At the DFT-PBEsol level, a bismuth-for-platinum substitution (Bi<sub>Pt</sub>) in FeSi-type PtAl (1 in 16) shows an electronic density of states near the Fermi level (within about 0.4 eV) of 0.239 states/eV per atom. According to HISS, the (010) face of WMoGeSi<sub>3</sub> [Cmcm, no. 63] (4.0 Å film) has a calculated energy band gap of 0.00 eV. According to DFT-HSE06, a neutral native magnesium interstitial (Mg<sub>i</sub>) in Fr<sub>2</sub>MgS<sub>2</sub> [Ibam, no. 72] (30-atom cell) has a calculated widest band gap in the vicinity of the Fermi level of 1.721 eV and a calculated electronic gap between occupied and empty levels of 1.514 eV. At the DFT-HSE06 level, a thallium-for-indium substitution (Tl<sub>In</sub>) (site 2 of 2) in CsYIn<sub>2</sub>Cl<sub>6</sub> [R3, no. 146] (1 in 6) shows a calculated widest band gap in the vicinity of the Fermi level of 4.211 eV and a calculated electronic gap between occupied and empty levels of 4.211 eV. According to PBEsol+D3, BaSrSn3O8 [Cm] has a cell volume per atom of 15.6 A^3/atom. According to DFT-PBEsol, C substituting for P in CuPS [Pnma] (1 in 8) has a substitutional energy of 2.21 eV. According to DFT-PBEsol, a (001)-oriented slab of Cu<sub>2</sub>Al (about 11 Å thick, with Sn for the outermost Al) has an electronic density of states near the Fermi level (within about 0.2 eV) of 0.332 states/eV per atom. At the DFT-HSE06 level, a molybdenum-for-titanium substitution (Mo<sub>Ti</sub>) (8-fold site) in Ti<sub>5</sub>Rh<sub>3</sub> [P6<sub>3</sub>/mcm, no. 193] (1 in 20) shows an electronic density of states near the Fermi level (within about 0.4 eV) of 0.749 states/eV per atom. At the DFT-r2SCAN level, the (010) face of Ag<sub>2</sub>HgSiSeTe<sub>3</sub> [Cm, no. 8] (4.4 Å film) shows an ionization potential of 5.33 eV. According to DFT-HSE06, a (110)-oriented slab of BaY<sub>2</sub>Ag<sub>3</sub> (about 8 Å thick (on the ordered crystal's own axes), with Sr for the outermost Ba) has an electronic density of states near the Fermi level (within about 0.2 eV) of 0.811 states/eV per atom. At the r2SCAN+D4 level, Cd<sub>3</sub>HgS<sub>2</sub>Se<sub>2</sub> [R3m, no. 160] shows a calculated widest band gap in the vicinity of the Fermi level of 0.625 eV and a calculated electronic gap between occupied and empty levels of 0.625 eV. According to DFT-HSE06, the (11-20) surface of BaSrAg2Zn2 [P-3m1] (9.2 Å film) (remark: doubtful: it includes the strain energy of another functional's geometry) has an E<sub>surf</sub> of 0.59 J m⁻². According to MACE-MPA-0 (machine-learned potential), Hf2N [P-3m1] has a cell volume per atom of 15.6 A^3/atom. According to N12-SX, a freestanding sheet of PtTeCl<sub>2</sub> [P-1, no. 2] (4 layers) has an EA of 5.37 eV. At the DFT-HSE06 level, a neutral native magnesium interstitial (Mg<sub>i</sub>) in Mg<sub>2</sub>Zr<sub>4</sub>CN [P-3m1, no. 164] (32-atom cell, from the pure elements) (remark: doubtful: it includes the strain energy of another functional's geometry) shows a formation enthalpy of 1.28 eV. At the DFT-r2SCAN level, a cobalt-for-nickel substitution (Co<sub>Ni</sub>) (site 4 of 6) in Mn<sub>4</sub>FeNi<sub>15</sub> [P4/mmm, no. 123] (3.33% Co) (remark: doubtful: differences from other cells or methods may come from unequal k-meshes, smearings or other settings) shows a total spin moment m<sub>s</sub> of the cell of 56.86 μB. At the HSEsol level, a Sb-on-Se substitution in a sheet of Ga4TeSeS2 (1/4 substitution) shows a calculated widest band gap in the vicinity of the Fermi level of 1.373 eV, a calculated electronic gap between occupied and empty levels of 0.715 eV, a total spin moment m<sub>s</sub> of the cell of 1 μB and a largest local magnetic moment (spin contribution) of 0.252 μB. According to HISS+SOC, the (11-20) face of PbGeTeO<sub>6</sub> [P312, no. 149] (10.2 Å film) has a calculated lowest direct bandgap of 4.611 eV. At the DFT-PBEsol level, ScHfCu [P4/nmm, no. 129] shows an enthalpy of formation of -0.14 eV atom⁻¹. According to B3LYP, RbAuO [I4/mmm] has a bulk elastic modulus of 26 GPa. According to DFT (LDA), Na<sub>2</sub>LaSbTe<sub>2</sub>S<sub>2</sub> [P2/m, no. 10] has a conduction-band effective mass of 0.20 m_e. At the DFT-PBEsol level, the (110) face of Ti<sub>2</sub>MoFe [P4/mmm, no. 123] (8.5 Å film) shows an electronic density of states near the Fermi level (within about 0.2 eV) of 1.308 states/eV per atom. At the MACE-MPA-0+D3(BJ) (machine-learned potential) level, Ba2HgO2Br2 [C2/m] shows a bulk elastic modulus of 34 GPa. At the rVV10+SOC level, a sheet of NpI3 [Cmcm] (1 layer) shows an EA of 4.46 eV.